Simulation summary

crystal & space group & case & method & remark & result & observed \\
\hline
AlSb & - & (110) facet, 8.7 Å slab & PBEsol & - & ionization potential 4.9 eV & ionisation energy = 5.22 eV (single crystal, (110) face, 2e+17 carriers per cm³, 300 K, p-type, photoemission threshold) \\
Ga₅BAs₆ & Pmm2 & neutral B antisite on the As site (site 1 of 4), periodic cell with 24 atoms & PBEsol & doubtful: the result may have an error that comes from the set-up or the analysis & avg. 1NN radial relaxation around the defect (+ outward, − inward) -0.238 Å & - \\
Fe₃CoNi₂ & Pmmm & - & PBE & - & density of states within about 0.4 eV of the Fermi energy 0.958 states/eV per atom; spin polarization ratio near the Fermi energy -46.13 %; highest spin magnetic moment among all atomic sites 2.661 μ_B & - \\
SiGeO₄ & I4₁md & (110) facet, 8.6 Å slab & PBEsol & - & electron affinity (EA) 5.5 eV & - \\